DFT results

1,3-dimethylimidazol-2-ylidene adsorbed on clean TiN(100) (slab cell with a surface area of 1.16 nm²) was studied in r²SCAN+rVV10, where its shortest carbon–titanium distance, from the molecule to the surface equals 2.30 angstrom and its net Bader charge of the adsorbed molecule equals -0.02 e.
An In atom (bonded to 6 O; 3.98 Å from the defect) at an O vacancy holding two H (charge +2; as one H on metal and a hydroxyl; the missing O was bonded to 2 In and 2 Zn; nearest metals Zn at 1.7 Å, Zn at 1.9 Å, In at 2.9 Å, In at 3.4 Å and Ga at 3.5 Å) in InGaZnO4 (amorphous, quench rate = 270 K/ps) was studied in LAK on r²SCAN geometries (remark: such values missed their lab check, which had only other elements; a learned potential made the glass; includes a lasting rearrangement of the glass), where its nuclear quadrupole interaction constant C_Q(¹¹⁵In) equals 264 MHz.
the reaction RuO3(OH)* + H* → RuO3* + H2O* on Ru(10-15) was studied in harmonic transition-state theory on RPBE//rev-vdW-DF2 (remark: the saddle is only one stage's, and another may be higher; DFT didn't follow the whole path), where its log10 k_fwd (s⁻¹ per site, unit coverages) at 200 °C equals 2.6, its log10 k_fwd (s⁻¹ per site, unit coverages) at 300 °C equals 4.6, its log10 k_fwd (s⁻¹ per site, unit coverages) at 400 °C equals 5.9 and its log10 of the reverse reaction rate per site in s⁻¹ at unit coverages and 300 °C equals 3.4.
The divacancy (Va(Si)–Va(Si)) in diamond cubic elemental silicon (Fd-3m, no. 227) (minimum-energy configuration at every charge state) was studied in HSE06 hybrid DFT (remark: the spin is unsure), where its charge-state -1 relaxation volume, Fermi level pinned to the valence band edge equals -27.1 Å³, its relaxation volume of the defect with charge -1, electron chemical potential at the CBM equals -24.3 Å³, its (dE_f/dε_∥)_min over orientations, (001) biaxial strain, tension positive, q = -1, E_F = E_VBM equals 159 meV/%, its maximum dE_f/dε over defect orientations for biaxial tensile strain in the (001) plane, q = -1, E_F at the VBM equals 308 meV/%, its lowest slope of formation energy vs. tensile strain among defect orientations, uniaxial stress along [110], charge -1, Fermi level at the valence band maximum equals 39 meV/% and its max. dE_f/dε over orientations (uniaxial stress ∥ [110], tensile ε > 0, q = -1, E_F = E_VBM) equals 249 meV/%.
The etch step CF4(g) → CF3 (on 1 O) + F (on 1 Hf) (CF4 breaking its C-F bond) on bare monoclinic HfO2(-111) (1.31 nm² cell) was studied in rev-vdW-DF2//r²SCAN+rVV10 (remark: not checked against measurements), where its reaction barrier with respect to the adsorbed reactant equals 1.84 eV, its E_TS − E_separated reactants equals 1.58 eV, its E_a,rev equals 3.48 eV and its largest cumulative energy rise between any state and a later one on the reaction pathway equals 1.84 eV.
Within r²SCAN on r²SCAN+rVV10 geometries, an N atom (in C4H12NSi; bonded to 2 C and Si, and to Al of the surface) of reacted SiMe3(NMe2) (split into C4H12NSi (on Al and N) and CH3 (on Al)) on clean AlN(10-10) (adsorbate coverage of 1.08 per nm²) (remark: other products may be lower) is found to have a ground-state Bader charge of N of -1.59 e, a Bader charge on N in the core-hole state, including the charge of the hole of -1.37 e and an increase in the adsorbate's Bader electron population with the core hole (an overestimate of the charge transfer) of 0.17.
Within rev-vdW-DF2, loss of one I atom from adsorbed SiH2I to the surface, forming SiH2* and I*, on Si-terminated CoSi2(111) (remark: this method missed its lab check) is found to have an activation barrier relative to the adsorbed reactant of 0.03 eV.
The reaction O-Hf(NEtMe)3* + AcOH → O-Hf(NEtMe)2(OAc)* + HNEtMe (co-reactant's ligand exchange; following O-H* + Hf(NEtMe)4 → O-Hf(NEtMe)3* + HNEtMe; the grafted Hf is bonded to one O and one OH of the surface) on hydroxylated α-cristobalite SiO2(101) with 4.9 single silanols per nm² (lateral cell area of 1.63 nm²) was studied in ωB97M-V//r²SCAN+rVV10 (remark: not checked against measurements; other bonds change too), where its reaction energy from separated reactants to separated products equals -2.07 eV and its product-complex energy relative to the separated reactants (products adsorbed, not yet desorbed) equals -1.80 eV.
Within RPBE, copper cluster (n = 4) on a bare ZrN(100) substrate (lowest-energy isomer identified, without surface reaction) (remark: the same calculation in r2SCAN+rVV10 missed its lab check; the flat form isn't level) is found to have an energy gain per atom on clustering of isolated adatoms (positive if clustering is favourable) of 0.42 eV, an E_detach (one atom to an isolated adatom) of 0.86 eV, an energy per atom relative to the bulk metal of 0.81 eV, a mean adsorption energy per atom relative to free atoms (positive = exothermic) of 2.23 eV and a fragmentation energy, N → 2 + 2 atoms, both fragments adsorbed of 1.29 eV.
A Ga atom (bonded to 5 O; 3.79 Å from the defect) at an O vacancy holding two H (charge 0; as two H on metals; the missing O was bonded to 4 Ga; nearest metals Ga at 1.6 Å, Ga at 2.1 Å, Ga at 2.3 Å, Ga at 2.3 Å and Ga at 3.2 Å) in amorphous In-Ga-O with In:Ga = 1:2 was studied in HSE06 on r²SCAN geometries (remark: such values missed their lab check; a learned potential made the glass), where its C_Q(⁷¹Ga) equals -15.0 MHz.
The reaction [C6H6N]* + Ru(tmm)(CO)3 → [C6H6N]Ru(tmm)(CO)2* + CO (Ru(tmm)(CO)3 = tricarbonyl(trimethylenemethane)ruthenium) at a full inhibitor layer of aniline (bound by aniline + OH* → C6H6N* + H2O; 3.9 per nm²), less one molecule per cell, on amorphous Ta2O5 with 4.7×10¹⁴ OH/cm² (surface cell area 1.27 nm², p = 10 Pa) was studied in transition-state theory on rev-vdW-DF2//r²SCAN+rVV10 (remark: not checked against measurements; from a constrained structure, not a true saddle; one patch of a glass that a learned potential made; the slab has a lower form; with estimated vibrations), where its log10 of the forward rate constant from the adsorbed state (s⁻¹) at 250 °C equals -10.8.
Within r2SCAN meta-GGA, InP (F-43m) (in tension along [221], other stresses relaxed) is found to have a bond distance r_In–P (bond with the largest elongation, ε_tensile = 12.5%) of 2.732 angstrom, a bond distance r_In–P (bond with the largest elongation, ε_tensile = 15%) of 2.779 angstrom, a bond distance r_In–P (bond with the largest elongation, ε_tensile = 17.5%) of 2.832 angstrom, a bond distance r_In–P (bond with the largest elongation, ε_tensile = 20%) of 2.901 angstrom and a bond distance r_In–P (bond with the largest elongation, ε_tensile = 22.5%) of 2.993 angstrom.
Li5Tl2 (R-3m) (r2SCAN structure) was studied in PBEsol + Boltzmann transport with a constant relaxation time (remark: the same calculation in r2SCAN missed its lab check on Hall coefficients for a constant mean free path; a component's sign depends on the scattering that is assumed), where its ordinary R_H at 295 K (H ∥ a, low-field limit, negative if electron-like) equals -0.400 ×10⁻¹⁰ m³/C, its normal Hall coefficient at 295 K in a weak magnetic field parallel to c (negative for n-type conduction) equals 1.91 ×10⁻¹⁰ m³/C and its ordinary Hall effect (OHE) coefficient averaged over orientations at 295 K (weak field, negative for electrons) equals 0.371 ×10⁻¹⁰ m³/C.
A free-standing 1.24 nm diameter [111] nanowire of Nb (Im-3m) (19 atoms per repeat, 300 K, current along the wire) was studied in RPBE on rescaled r²SCAN geometries (remark: not checked against measurements; functionals differ widely on its moments), where its Sharvin conductance at a Fermi-level offset of -0.2 eV equals 16.7 G₀, its Sharvin conductance at a Fermi-level offset of -0.1 eV equals 16.9 G₀, its Sharvin conductance at a Fermi-level offset of +0.1 eV equals 15.0 G₀ and its Sharvin conductance at a Fermi-level offset of +0.2 eV equals 15.7 G₀.
*CH2CH → *C2H2 + *H over Mo(321) was studied in optB88-vdW//rev-vdW-DF2 (remark: the same calculation in rev-vdW-DF2 missed its lab check), where its activation barrier relative to the adsorbed reactant equals 0.25 eV.
Y single atom + V_S(top) in free-standing 1T-SnS2 monolayer (at the energy maximum along the penetration reaction coordinate) was studied in r²SCAN+rVV10, where its deformation energy, E_def, of the 2D sheet equals 5.08 eV.
Within scalar-relativistic r²SCAN, an isolated system of one neutral germanium atom and one neutral lead atom (for the lowest-energy unrestricted determinant found) is found to have a N_α − N_β at R = 1 Å of 0.00, a N_α − N_β at R = 1.1 Å of 0.00, a N_α − N_β at R = 1.2 Å of 0.00, a N_α − N_β at R = 1.3 Å of 0.00, a N_α − N_β at R = 1.4 Å of 0.00 and a N_α − N_β at R = 1.5 Å of 0.00.
Within CCSD(T)//PBE0-D3(BJ), the gas-phase reaction AlBrI2 → AlBrI + I (remark: not checked against measurements) is found to have a reaction enthalpy at 298 K of 326.7 kJ/mol.
Within HSE06 hybrid DFT, O_i defect in an MIM stack, Pt(111)/a-SiO2/Pt(111) (separation of 2.0 Å from the electrode's top atomic plane facing interface 1, areal concentration 9.9×10¹³ cm⁻²) (remark: one site in one model; run without spin; only its sign was checked against measurements) is found to have an electron Schottky barrier shift (positive if the effective work function rises) of 0.35 eV.
Within ωB97M-V//ωB97X-D3(BJ), the gas-phase dissociation GaCl2(dmae)⁻ (rearranged) → GaCl2 + dmae⁻ (dmae: 2-dimethylaminoethoxo) (remark: not checked against measurements) is found to have a reaction energy for dissociation at 0 K of 3.44 eV.
Within RPBE//rev-vdW-DF2, the reaction C2H4* → CH2CH* + H* on Si-terminated TaSi2(10-12) is found to have an activation barrier relative to the adsorbed reactant of 0.77 eV and a transition-state energy relative to the gas-phase reactant of 0.40 eV.
Within RPBE//rev-vdW-DF2, the cyclic fragment cyclo[CH2CH2CH2CH2CH2CH] adsorbed on Si-terminated MoSi2(112) in its tetragonal form (remark: the same calculation in rev-vdW-DF2 missed its lab check) is found to have a formation energy w.r.t. CH4(g) + H2(g) of 4.92 eV.
A Si atom (bonded to 3 Si at 2.35 to 2.38 Å; 0.0 Å from the defect's centre; 0.4 Å into the Si from the Si/SiO2 interface at the channel's upper face) at a Si dangling bond (backed by three Si) (charge -1; 0.4 Å into the Si from the Si/SiO2 interface at the channel's upper face) in a stack of HfO2/SiO2 on Si(001) (model 2) was studied in HSE06 hybrid DFT (remark: one small model of the interface), where its IAO partial charge on Si in the ground state equals -0.32 e.
Within LC-ωPBE-D3(BJ)/SMD//B3LYP-D4, the process CH3C(O)OOH + SiH(GeH3)2(SiH3) → CH3COOH + Si(OH)(GeH3)2(SiH3) in the aqueous phase (purely implicit solvation in pure water, undissociated molecules at 1 M) (remark: checked against only a few measurements) is found to have a Δ_rG(25 °C) of -399.8 kJ/mol.
Within r²SCAN+rVV10, the reaction Si-H + H2O → Si-OH + H2 of one molecule with one Si-H bond in a-SiC:H with 42 at.% H (modeled as Si40C44H60) (at one 1.48 Å bond picked as typical, with the attacked Si bonded to H at 1.48, C at 1.87, C at 1.89 and C at 1.90 Å, and the leaving H to 1 Si, with the molecule beside it, before it reacts) (remark: the glass is a bond-switching model) is found to have an interatomic distance from the attacked Si center to the leaving-group H of 1.48 angstrom, a distance between the attacked Si and the O of the molecule of 6.35 angstrom, an interatomic distance between the reacting molecule's O and the migrating H of 0.97 angstrom and a H–H distance between the leaving and transferred atoms of 5.62 angstrom.
Within r²SCAN with half a core hole, the mean spectrum of 8 random O atoms in am-In2O3 (no defects, quench #2, broadening = 1 eV, energy calibrated to expt. ZnO peak) (remark: such values missed their lab check; a learned potential made the glass) is found to have an O K-edge absorption onset at a cross section of 0.25 Mb of 531.16 eV, an intensity-weighted mean energy of the O K-edge absorption (528–548 eV) of 538.37 eV, a position of the 1st of 2 absorption peaks at the O K edge of 533.6 eV and an O K-edge XAS peak position (peak 2 of 2) of 537.7 eV.
Within PBE0-D3(BJ)//ωB97X-D3(BJ), Fe(CO)4(PH3) → Fe(CO)3(PH3) + CO (gas phase) (remark: not checked against measurements; the double hybrid and the other functionals disagree; a ground state's spin is unsure) is found to have a dissociation energy at 0 K of 1.53 eV.
Within r²SCAN+rVV10, the reaction Ru(chd)(CO)3 → Ru(chd)(CO)2* + CO (Ru(chd)(CO)3 = tricarbonyl(1,3-cyclohexadiene)ruthenium) on amorphous Al2O3 with 7.2×10¹⁴ OH/cm² (slab cell with a surface area of 1.11 nm²) (remark: one patch of a glass that a learned potential made; other bonds change too; the slab has a lower form) is found to have a d_TS(Ru–O) of the bond formed in the reaction of 2.68 angstrom, a d_TS(Ru–C) of the bond cleaved in the reaction of 2.37 angstrom, a lower bound on the saddle-point imaginary frequency of 101 cm⁻¹ and a zero-point energy difference between the transition state and the separated reactants of -0.02 eV.
Within ωB97M-V/SMD//B3LYP-D4, the aqueous F⁻ etch step on SiN_x (cage cluster Si4(NH)6, Si-N bond broken at corner Si(OH)-NH, other corners H-passivated) (1 M etchant, 3 more waters treated explicitly, associative channel) (remark: this method missed its lab check; ωB97M-V's Si-N barriers are far below those from measured etch rates) is found to have a gas-phase electronic energy component of the Gibbs free energy of activation at 25 °C of -76.7 kJ/mol, a continuum solvation contribution to the Gibbs energy of activation at 25 °C of 54.9 kJ/mol, a ΔZPVE term in ΔG‡ (25 °C) of 8.9 kJ/mol, a thermal enthalpy contribution to the Gibbs free energy of activation at 25 °C of -6.4 kJ/mol and a contribution of the entropy of activation to ΔG‡ at 25 °C (−TΔS‡) of 71.2 kJ/mol.
Within DFT (PBEsol), Ag on Rh's site at the 1/2⟨110⟩ 60° dislocation in Rh (Fm-3m) (Burgers vector 1/2⟨110⟩, line along ⟨110⟩, glide plane (111), one defect per 8.0 Å of line) (remark: the same calculation in r2SCAN missed its lab check in other metals) is found to have a binding energy to the dislocation (positive = attractive) of 0.52 eV.
Within RPBE, the Si adatom on VSi2(10-11) (C40 phase, Si-terminated) (lowest-energy surface reconstruction found within the (1×1) cell) (remark: the same calculation in r2SCAN missed its lab check on pure metals' adatoms; a lower path may exist; uses lower magnetic states in which it wasn't relaxed; this form of the face wouldn't be stable in equilibrium) is found to have a hopping barrier across [010] of 0.80 eV.
Within r²SCAN with HSE06 band edges, the zinc interstitial (Zn(i)) in monoclinic Al7BN8 (Cm, no. 8) (ordered structure, atoms exchanged with the bulk elements) (remark: a lower state may be missing; not checked against measurements) is found to have a defect formation energy with E_F halfway between the VBM and CBM of 3.44 eV and an energetically most favorable charge state, Fermi level halfway between VBM and CBM of 2 e.